DFT results

amorphous indium gallium zinc oxide with an atomic ratio of In:Ga:Zn = 1:1:4, Zn atom (neighbours O at 1.94, 1.98 and 2.01 Å; H at 1.62 Å; nearest metal Zn at 2.88 Å; 1.62 Å from the defect) at an O vacancy holding one H (charge -1; as H on metal; the missing O was bonded to 1 In and 3 Zn; nearest metals Zn at 1.6 Å, Zn at 1.8 Å, In at 2.0 Å, Zn at 2.1 Å and Zn at 3.5 Å) | LAK ΔSCF on r2SCAN geometries (remark: not checked against measurements; a learned potential made the glass; it may ionize in a larger cell; metals trap two of the electrons, and in HSE06 such forms are almost never as stable as charge +1; without the cell's charged background, about 0.2 eV higher per unit of positive charge) | Zn 2p core-level binding energy shift relative to the Zn average in the defect-free film -0.04 eV
a-InZnO (In:Zn = 2:1), Zn atom (with a share of the trapped electrons; neighbours O at 1.98, 2.00 and 2.09 Å; nearest metal In at 2.58 Å; 1.82 Å from the defect) at an O vacancy (charge 0; the missing O was bonded to 3 In and 1 Zn; nearest metals In at 1.7 Å, Zn at 1.8 Å, In at 2.2 Å, In at 3.0 Å and In at 3.3 Å) | r2SCAN ΔSCF (remark: not checked against measurements; a learned potential made the glass; it may ionize in a larger cell) | Zn 2p core-level binding energy shift relative to the Zn average in the defect-free film -0.05 eV
reduced-density amorphous InGaZnO4 (ρ = 4.75 g cm⁻³), Zn atom (neighbours O at 1.81, 1.91 and 1.94 Å; nearest metal Zn at 2.97 Å; 2.58 Å from the defect) at interstitial H (charge +1; as a hydroxyl; nearest metals Ga at 2.5 Å, Ga at 2.5 Å, Zn at 2.6 Å, In at 2.9 Å and In at 3.2 Å) | r2SCAN ΔSCF (remark: not checked against measurements; a learned potential made the glass; the structure isn't a minimum in HSE06; without the cell's charged background, about 0.2 eV higher per unit of positive charge) | Zn 2p core-level binding energy shift relative to the Zn average in the defect-free film 0.59 eV
wurtzite ZnO [P63mc], Na on Zn's site next to a vacancy of O, charge +1, atom: Zn with 3 O at 1.88 to 1.89 Å, 2.5 Å from the defect | HSE06 ΔSCF on r2SCAN geometries (remark: such values missed their lab check, which had only other elements) | Zn 2p BE shift vs. pristine crystal 1.53 eV
diamond cubic Si [Fd-3m], Zn on Si's site next to interstitial F, charge -1, atom: Zn with 1 F at 2.06 Å and 3 Si at 2.31 to 2.33 Å, part of the defect | PBEsol ΔSCF on r2SCAN geometries (remark: such values missed their lab check, which had only other elements; one k-point can split like atoms by about 0.3 eV) | ΔEB(Zn 2p) relative to Zn_Si (q = -2) 0.50 eV
amorphous indium gallium zinc oxide with an atomic ratio of In:Ga:Zn = 5:1:3, Zn atom (neighbours O at 1.91, 1.98, 1.98 and 1.99 Å; nearest metal In at 2.86 Å), quenched structure 1, no defects | LAK ΔSCF on r2SCAN geometries (remark: not checked against measurements; a learned potential made the glass) | Zn 2p core-level binding energy shift relative to the Zn average in the defect-free film -0.39 eV
amorphous indium gallium zinc oxide with an atomic ratio of In:Ga:Zn = 2:1:2, Zn atom (neighbours O at 1.90, 2.01 and 2.03 Å; H at 1.57 Å; nearest metal Zn at 2.79 Å; 1.57 Å from the defect) at an O vacancy holding one H (charge -1; as H on metal; the missing O was bonded to 1 In, 1 Ga and 2 Zn; nearest metals Ga at 1.5 Å, In at 1.9 Å, Zn at 2.2 Å, In at 3.0 Å and In at 3.6 Å) | LAK ΔSCF on r2SCAN geometries (remark: not checked against measurements; a learned potential made the glass; metals trap two of the electrons, and in HSE06 such forms are almost never as stable as charge +1; without the cell's charged background, about 0.2 eV higher per unit of positive charge) | Zn 2p core-level binding energy shift relative to the Zn average in the defect-free film 0.17 eV
amorphous SiO2 on amorphous InGaZnO4, Zn atom (bonded to 5 O at 1.96 to 2.18 Å; 3.8 Å into the amorphous InGaZnO4 from the interface) in a stack | PBEsol ΔSCF on HSE06 geometries (remark: atoms' shifts narrowly missed their lab check; one small model of the interface) | zinc 2p binding energy minus its average over the interior of the amorphous InGaZnO4 layer -0.22 eV | initial-state Zn 2p CLS (vs. a-InGaZnO4 interior average) -0.24 eV | final-state contribution to the Zn 2p core-level shift relative to the mean line inside the amorphous InGaZnO4 0.02 eV
a-InZnO (In:Zn = 1:1), Zn atom (neighbours O at 1.97, 1.99, 2.04 and 2.11 Å; nearest metal In at 3.13 Å; 3.66 Å from the defect) at an O vacancy (charge +2; the missing O was bonded to 3 In; nearest metals In at 1.9 Å, In at 2.1 Å, In at 2.6 Å, Zn at 2.9 Å and Zn at 3.3 Å) | LAK ΔSCF on r2SCAN geometries (remark: not checked against measurements; a learned potential made the glass; without the cell's charged background, about 0.2 eV higher per unit of positive charge) | Zn 2p core-level binding energy shift relative to the Zn average in the defect-free film 0.63 eV
amorphous indium gallium zinc oxide with an atomic ratio of In:Ga:Zn = 5:1:6, nearest metal to an H on metal at an O vacancy holding one H (charge +1) | r2SCAN ΔSCF (remark: not checked against measurements; a learned potential made the glass; without the cell's charged background, about 0.2 eV higher per unit of positive charge; some sites include a lasting rearrangement of the glass) | Zn 2p XPS binding-energy shift from the element's average in the defect-free film (mean over 4 Zn-occupied sites) 0.24 eV | Zn 2p binding energy minus its mean value in the defect-free film (minimum over 4 Zn sites) 0.07 eV | highest zinc 2p binding-energy shift among the 4 sites occupied by zinc, with that element's mean in the defect-free film taken as zero 0.39 eV
amorphous indium gallium zinc oxide with an atomic ratio of In:Ga:Zn = 3:1:1, Zn atom (neighbours O at 1.91, 1.92, 1.98 and 2.07 Å; nearest metal Zn at 2.98 Å), quenched structure 1, no defects | LAK ΔSCF on r2SCAN geometries (remark: not checked against measurements; a learned potential made the glass) | Zn 2p core-level binding energy shift relative to the Zn average in the defect-free film -0.15 eV
amorphous indium gallium zinc oxide with an atomic ratio of In:Ga:Zn = 1:3:2, Zn atom (neighbours O at 1.91, 2.01 and 2.05 Å; H at 1.64 Å; nearest metal Ga at 3.00 Å; 1.64 Å from the defect) at an O vacancy holding one H (charge -1; as H on metal; the missing O was bonded to 1 In, 1 Ga and 1 Zn; nearest metals Zn at 1.5 Å, Ga at 1.6 Å, In at 2.4 Å, Ga at 3.1 Å and Zn at 3.3 Å) | HSE06 ΔSCF on r2SCAN geometries (remark: not checked against measurements; a learned potential made the glass; the structure isn't a minimum in HSE06; metals trap two of the electrons, and in HSE06 such forms are almost never as stable as charge +1; without the cell's charged background, about 0.2 eV higher per unit of positive charge) | Zn 2p core-level binding energy shift relative to the Zn average in the defect-free film -0.32 eV
amorphous Ga-Zn oxide (Ga:Zn = 1:5), Zn atom (neighbours O at 1.87, 1.91 and 1.97 Å; nearest metal Ga at 2.88 Å; 2.3 Å from the defect) at an O vacancy (charge +2; the missing O was bonded to 1 Ga and 3 Zn; nearest metals Zn at 2.1 Å, Zn at 2.2 Å, Zn at 2.3 Å, Ga at 2.4 Å and Zn at 3.5 Å) | HSE06 ΔSCF on r2SCAN geometries (remark: not checked against measurements; a learned potential made the glass; includes a lasting rearrangement of the glass; without the cell's charged background, about 0.2 eV higher per unit of positive charge) | Zn 2p core-level binding energy shift relative to the Zn average in the defect-free film 1.20 eV
amorphous In-Ga-Zn oxide (In:Ga:Zn = 2:1:1), Zn atom (neighbours O at 1.95, 1.99 and 2.07 Å; H at 1.61 Å; nearest metal Zn at 2.79 Å; 1.61 Å from the defect) at interstitial H (charge -1; as H on metal; nearest metals Zn at 1.6 Å, In at 2.1 Å, Ga at 2.7 Å, Zn at 2.8 Å and In at 3.2 Å) | r2SCAN ΔSCF (remark: not checked against measurements; a learned potential made the glass; usually not the lowest form at this charge; without the cell's charged background, about 0.2 eV higher per unit of positive charge) | Zn 2p core-level binding energy shift relative to the Zn average in the defect-free film -0.02 eV
a-GaZnO (Ga:Zn = 1:2), Zn atom (neighbours O at 2.05, 2.06, 2.09 and 2.12 Å; H at 1.64 Å; nearest metal Ga at 2.81 Å; 1.64 Å from the defect) at interstitial H (charge -1; as H on metal; nearest metals Zn at 1.6 Å, Zn at 1.8 Å, Ga at 2.8 Å, Ga at 2.9 Å and Ga at 3.1 Å) | HSE06 ΔSCF on r2SCAN geometries (remark: not checked against measurements; a learned potential made the glass; usually not the lowest form at this charge; without the cell's charged background, about 0.2 eV higher per unit of positive charge) | Zn 2p core-level binding energy shift relative to the Zn average in the defect-free film -0.33 eV
amorphous In-Zn oxide (In:Zn = 1:3), nearest metal to an H on metal at an O vacancy holding two H (charge 0) | LAK ΔSCF on r2SCAN geometries (remark: not checked against measurements; a learned potential made the glass; some sites include a lasting rearrangement of the glass) | Zn 2p XPS binding-energy shift from the element's average in the defect-free film (mean over 7 Zn-occupied sites) 0.17 eV | Zn 2p binding energy minus its mean value in the defect-free film (minimum over 7 Zn sites) -0.03 eV | highest zinc 2p binding-energy shift among the 7 sites occupied by zinc, with that element's mean in the defect-free film taken as zero 0.35 eV | Zn 2p ΔBE spread (1σ over the 7 selected sites that are Zn) 0.14 eV
amorphous In-Ga-Zn oxide (In:Ga:Zn = 1:4:1), Zn atom (neighbours O at 1.94, 1.95, 2.26 and 2.36 Å; H at 1.58 Å; nearest metal Ga at 2.92 Å; 1.58 Å from the defect) at interstitial H (charge -1; as H on metal; nearest metals Zn at 1.6 Å, Ga at 1.8 Å, Ga at 2.7 Å, Ga at 3.4 Å and Ga at 3.4 Å) | r2SCAN ΔSCF (remark: not checked against measurements; a learned potential made the glass; usually not the lowest form at this charge; without the cell's charged background, about 0.2 eV higher per unit of positive charge) | Zn 2p core-level binding energy shift relative to the Zn average in the defect-free film -0.06 eV
amorphous In-Ga-Zn oxide (In:Ga:Zn = 3:1:2), Zn atom (neighbours O at 1.94, 2.04, 2.16 and 2.21 Å; H at 1.66 Å; nearest metal Zn at 2.90 Å; 1.66 Å from the defect) at interstitial H (charge -1; as H on metal; nearest metals Zn at 1.7 Å, In at 2.0 Å, Ga at 2.9 Å, Zn at 2.9 Å and Zn at 3.2 Å) | r2SCAN ΔSCF (remark: not checked against measurements; a learned potential made the glass; usually not the lowest form at this charge; without the cell's charged background, about 0.2 eV higher per unit of positive charge) | Zn 2p core-level binding energy shift relative to the Zn average in the defect-free film 0.25 eV
a-InZnO (In:Zn = 1:5), Zn atom (neighbours O at 1.92, 2.05 and 2.05 Å; H at 1.66 Å; nearest metal Zn at 2.72 Å; 1.66 Å from the defect) at an O vacancy holding one H (charge -1; as H on metal; the missing O was bonded to 1 In and 3 Zn; nearest metals Zn at 1.8 Å, Zn at 2.2 Å, In at 2.3 Å, Zn at 2.5 Å and Zn at 3.1 Å) | LAK ΔSCF on r2SCAN geometries (remark: not checked against measurements; a learned potential made the glass; it may ionize in a larger cell; metals trap two of the electrons, and in HSE06 such forms are almost never as stable as charge +1; without the cell's charged background, about 0.2 eV higher per unit of positive charge) | Zn 2p core-level binding energy shift relative to the Zn average in the defect-free film 0.36 eV
amorphous In-Ga-Zn oxide (In:Ga:Zn = 1:1:2), Zn atom (neighbours O at 1.92, 1.97 and 2.04 Å; H at 1.67 Å; nearest metal In at 3.07 Å; 1.67 Å from the defect) at an O vacancy holding one H (charge -1; as H on metal; the missing O was bonded to 3 In and 1 Zn; nearest metals Zn at 1.9 Å, In at 2.2 Å, In at 2.6 Å, In at 3.1 Å and Zn at 3.7 Å) | LAK ΔSCF on r2SCAN geometries (remark: not checked against measurements; a learned potential made the glass; metals trap two of the electrons, and in HSE06 such forms are almost never as stable as charge +1; includes a lasting rearrangement of the glass; without the cell's charged background, about 0.2 eV higher per unit of positive charge) | Zn 2p core-level binding energy shift relative to the Zn average in the defect-free film 0.28 eV
amorphous In3GaZn2O8 with an amorphous HfO2 overlayer, Zn atom (bonded to 4 O at 1.96 to 2.00 Å and 1 Ag at 2.59 Å; bonded to the added Ag; 2.7 Å into the amorphous In3GaZn2O8 from the interface) at interstitial Ag (charge +1; 0.5 Å into the amorphous In3GaZn2O8 from the interface) in a stack | HSE06 ΔSCF (remark: atoms' shifts narrowly missed their lab check; one small model of the interface; includes a wider rearrangement of the stack; atoms move off their sites) | Zn 2p binding energy shift relative to the average inside the defect-free amorphous In3GaZn2O8 0.41 eV
a-InZnO (In:Zn = 1:2), metal with a share of the trapped electrons at interstitial H (charge -1; with two electrons trapped on metals) | LAK ΔSCF on r2SCAN geometries (remark: not checked against measurements; a learned potential made the glass; without the cell's charged background, about 0.2 eV higher per unit of positive charge; most sites may ionize in a larger cell; most sites are probably less stable than at charge +1) | Zn 2p XPS binding-energy shift from the element's average in the defect-free film (mean over 4 Zn-occupied sites) 0.05 eV | Zn 2p binding energy minus its mean value in the defect-free film (minimum over 4 Zn sites) -0.12 eV | highest zinc 2p binding-energy shift among the 4 sites occupied by zinc, with that element's mean in the defect-free film taken as zero 0.46 eV
amorphous indium gallium zinc oxide with an atomic ratio of In:Ga:Zn = 10:1:1, Zn atom (neighbours O at 1.91, 1.96, 2.02 and 2.08 Å; nearest metal In at 3.06 Å; 2.66 Å from the defect) at interstitial H (charge +1; as a hydroxyl; nearest metals In at 2.5 Å, In at 2.7 Å, Zn at 2.7 Å, In at 2.9 Å and In at 3.1 Å) | LAK ΔSCF on r2SCAN geometries (remark: not checked against measurements; a learned potential made the glass; without the cell's charged background, about 0.2 eV higher per unit of positive charge) | Zn 2p core-level binding energy shift relative to the Zn average in the defect-free film 0.51 eV